Computed values

Q: What does DD-r2SCAN give for a fluorine–oxygen defect pair (F_i–O_i) in 4H-silicon carbide (No. 186) (ground-state structure at each charge state q) (remark: not checked against measurements)?
A: The minimum eigenvalue of the elastic dipole tensor P(q = -1), electron chemical potential at the VBM (positive for a defect that expands the host) is 10.4 eV, the middle principal elastic dipole moment at charge -1, Fermi level at VBM (sign convention: positive expands the crystal) is 15.3 eV and the maximum principal elastic dipole, charge -1, E_F − E_VBM = 0 (positive for expansion) is 46.0 eV.